formula & case & functional & remark & result \\
\hline
Sr-doped wurtzite ZnO with Sr on 25% of cation sites & stress-free, one quasi-random Zn36Sr12O48 cell, uniform polarization reversal through the layered hexagonal structure & r2SCAN+rVV10 & - & cell volume per cation at the saddle point 26.30 Å^3; (c/a)_TS 1.335; calculated band-gap energy (at the transition state) 1.81 eV \\
zinc- and tantalum-codoped wurtzite AlN, with 25% and 12.5% of cation sites occupied, respectively & stress-free, one quasi-random Al30Zn12Ta6N48 cell, lowest unconstrained path found for polarization reversal in 48 formula units & r2SCAN+rVV10 & - & cell volume per cation at the saddle point 22.74 Å^3; (c/a)_TS 1.606; calculated band-gap energy (at the transition state) 1.65 eV \\
ZrO2 (polar orthorhombic Pca2₁) doped with Sr on 3.12% of the cation sublattice and charge-balanced by vacancies on 1.56% of O sites & clamped to the polar phase's (001) plane at +2% biaxial strain, in its own lowest orientation, one quasi-random Zr31SrO63 cell & r2SCAN+rVV10 & - & average volume per cation 34.86 Å^3; average biaxial film stress σ_f (compressive negative) 5.4 GPa \\
t-phase Hf0.5Zr0.5O2 (P42/nmc) with 3.12% Ca (cation-site basis) and 1.56% compensating O vacancies (O-site basis) & clamped to the polar phase's (001) plane at -1% biaxial strain, in its own lowest orientation, one quasi-random Zr16Hf15CaO63 cell & r2SCAN+rVV10 & - & average volume per cation 33.07 Å^3; average biaxial film stress σ_f (compressive negative) -3.1 GPa \\
wurtzite AlN with Ge on 6.25% of the cation sites and compensating vacancies on 2.08% of the cation sites & stress-free, one quasi-random Al44Ge3N48 cell, uniform polarization reversal through the layered hexagonal structure & r2SCAN+rVV10 & - & cell volume per cation at the saddle point 19.62 Å^3; (c/a)_TS 1.293; calculated band-gap energy (at the transition state) 3.37 eV \\
polar orthorhombic (Pca21) ZrO2 with Te on 6.25% of the cation sites & stress-free, one quasi-random Zr30Te2O64 cell, uniform polarization reversal with oxygen crossing the cation planes, through Pbcm & r2SCAN+rVV10 & - & cell volume per cation at the saddle point 33.59 Å^3; calculated band-gap energy (at the transition state) 3.65 eV \\
Lu-doped wurtzite AlN with Lu on 33.3% of cation sites & (0001) film at +1% biaxial strain, one quasi-random Al32Lu16N48 cell, lowest unconstrained path found for polarization reversal in 48 formula units & r2SCAN+rVV10 & - & cell volume per cation at the saddle point 24.78 Å^3; (c/a)_TS 1.530; calculated band-gap energy (at the transition state) 3.17 eV \\
polar orthorhombic (Pca21) HfO2 with N on 3.12% of the anion sites and compensating vacancies on 1.56% of the O sites & (111) film at +2% biaxial strain, Hf32O61N2 cell & r2SCAN+rVV10 & - & average volume per cation 34.02 Å^3; d_polar, anion average, referenced to fluorite sites 0.255 angstrom; average biaxial film stress σ_f (compressive negative) 7.2 GPa \\
polar orthorhombic (Pca21) HfO2 with Mg on 3.12% of the cation sites and compensating vacancies on 1.56% of the O sites & (111) film at +1% biaxial strain, one quasi-random Hf31MgO63 cell, uniform polarization reversal with oxygen crossing the cation planes, through Pbcm & r2SCAN+rVV10 & - & cell volume per cation at the saddle point 32.96 Å^3; calculated band-gap energy (at the transition state) 4.01 eV \\
Lu-doped wurtzite GaN with Lu on 41.7% of cation sites & stress-free, one quasi-random Ga28Lu20N48 cell & r2SCAN+rVV10 & - & average volume per cation 26.52 Å^3; c/a lattice parameter ratio 1.551; mean wurtzite internal parameter u 0.3901 \\
m-phase ZrO2 (P21/c) containing yttrium at 6.25% and tantalum at 6.25% of all cations & clamped to the polar phase's (001) plane at +2% biaxial strain, in its own lowest orientation, one quasi-random Zr28Y2Ta2O64 cell & r2SCAN+rVV10 & - & average volume per cation 35.38 Å^3; average biaxial film stress σ_f (compressive negative) 0.0 GPa \\
non-polar orthorhombic (Pbcn) HfO2 with Y on 6.25% of the cation sites and Ta on 6.25% of the cation sites & stress-free, one quasi-random Hf28Y2Ta2O64 cell & r2SCAN+rVV10 & - & average volume per cation 36.62 Å^3 \\
layered hexagonal Al0.67Sc0.33N (layers constrained to be planar) doped with 12.5% Ca on the cation sublattice and charge-compensated by 4.17% vacancies on the N sublattice & stress-free, one quasi-random Al26Sc16Ca6N46 cell & r2SCAN+rVV10 & - & average volume per cation 23.43 Å^3; c/a lattice parameter ratio 1.256 \\
wurtzite Al0.75Sc0.25N with Ga on 16.7% of the cation sites & (0001) film at -3% biaxial strain, one quasi-random Al28Sc12Ga8N48 cell & r2SCAN+rVV10 & - & average volume per cation 22.03 Å^3; c/a lattice parameter ratio 1.658; mean wurtzite internal parameter u 0.3761; average biaxial film stress σ_f (compressive negative) -11.6 GPa \\
rock salt Ga0.75Sc0.25N with O on 12.5% of the anion sites and compensating vacancies on 4.17% of the cation sites & stress-free, one quasi-random Ga34Sc12N42O6 cell & r2SCAN+rVV10 & - & average volume per cation 19.71 Å^3 \\
antipolar orthorhombic Pbca ZrO2 with a calcium cation fraction of 3.12% and a compensating oxygen-vacancy concentration of 1.56% of O sites & clamped to the polar phase's (001) plane at +2% biaxial strain, in its own lowest orientation, one quasi-random Zr31CaO63 cell & r2SCAN+rVV10 & - & average volume per cation 34.48 Å^3; average biaxial film stress σ_f (compressive negative) 6.3 GPa \\
Y- and Nb-codoped o-ZrO2 (Pca2₁), Y at 12.5% and Nb at 12.5% of the cation sublattice & stress-free, one quasi-random Zr24Y4Nb4O64 cell & r2SCAN+rVV10 & - & average volume per cation 34.19 Å^3; d_polar, anion average, referenced to fluorite sites 0.282 angstrom \\
antipolar Pbca polymorph of ZrO2 co-substituted with yttrium (12.5% of metal sites) and cerium (6.25% of metal sites) and compensated by oxygen vacancies (3.12% of oxygen sites) & stress-free, one quasi-random Zr26Y4Ce2O62 cell & r2SCAN+rVV10 & the antipolar phase is strongly distorted & average volume per cation 34.75 Å^3 \\
Ce-alloyed polar Pca2₁ Hf0.25Zr0.75O2 with Ce on 6.25% of cation sites & stress-free, one quasi-random Zr23Hf7Ce2O64 cell, uniform polarization reversal through the tetragonal structure & r2SCAN+rVV10 & - & cell volume per cation at the saddle point 34.20 Å^3; calculated band-gap energy (at the transition state) 2.59 eV \\
B4-type GaN with 50% of its cation sites occupied by Sc, columnar dopant ordering along the c axis & stress-free, Ga24Sc24N48 cell, lowest unconstrained path found for polarization reversal in 48 formula units & r2SCAN+rVV10 & - & cell volume per cation at the saddle point 24.77 Å^3; (c/a)_TS 1.371; calculated band-gap energy (at the transition state) 1.93 eV \\
gallium- and gadolinium-codoped wurtzite AlN, with 8.33% and 8.33% of cation sites occupied, respectively & stress-free, one quasi-random Al40Ga4Gd4N48 cell & r2SCAN+rVV10 & - & average volume per cation 22.04 Å^3; c/a lattice parameter ratio 1.598; mean wurtzite internal parameter u 0.3823 \\
calcium- and silicon-codoped wurtzite GaN, with 4.17% and 4.17% of cation sites occupied, respectively & stress-free, one quasi-random Ga44Ca2Si2N48 cell, uniform polarization reversal through the layered hexagonal structure & r2SCAN+rVV10 & - & cell volume per cation at the saddle point 22.29 Å^3; (c/a)_TS 1.402; calculated band-gap energy (at the transition state) 1.84 eV \\
lanthanum-doped tetragonal ZrO2 (P42/nmc) with a dopant cation fraction of 12.5%, compensating oxygen vacancies at a site fraction of 3.12% and the dopants filling neighboring cation planes one by one along the polar phase's c direction & stress-free, Zr28La4O62 cell & r2SCAN+rVV10 & the tetragonal cell is distorted, and is tetragonal only on average & average volume per cation 34.88 Å^3 \\
Pca21-phase Hf0.5Zr0.5O2 with W on 12.5% and vacancies on 6.25% of the cation sites, the vacancies compensating the dopant charge & stress-free, one quasi-random Zr14Hf12W4O64 cell, uniform polarization reversal through the tetragonal structure & r2SCAN+rVV10 & the polar phase is strongly distorted; the tetragonal structure is distorted & cell volume per cation at the saddle point 33.53 Å^3; calculated band-gap energy (at the transition state) 2.77 eV \\